DFT results

At the HSE level, sodium hopping between interstitial positions in 4H-SiC (space group P6$_3$mc) (path: the lowest for long-range travel within one plane, charge +1) (remark: not checked against measurements) shows a ΔP$_{min}$, lowest principal value of the transition-state elastic dipole tensor less the orientational average of the ground-state one (P > 0 for expansion) of -5.1 eV, an intermediate principal component of the activation elastic dipole, saddle point minus orientation-averaged ground state (positive if it expands the crystal) of -2.3 eV and a maximum eigenvalue of the elastic dipole difference P$_{saddle}$ − ⟨P$_{gs}$⟩, with ⟨ ⟩ the average over orientations (positive = expansive) of 21.7 eV.